First-principles data

GLLB-SC run on Al1 As1 In1 P1 (space group Pmm2), ε_biax = -1.5% in the (001) plane finished: theoretical E_gap = 1.94 eV
PBE0@PBE run on Ge1 O4 Te1 (space group Cmmm) finished: theoretical E_gap = 2.05 eV